## tetragonal calcium gallium nitride CaGaN (P4/nmm, no. 129)
r²SCAN results
intensity reflection coefficient at 450 nm: 24 %
intensity reflection coefficient at 550 nm: 29 %
intensity reflection coefficient at 633 nm: 49 %
intensity reflection coefficient at 650 nm: 52 %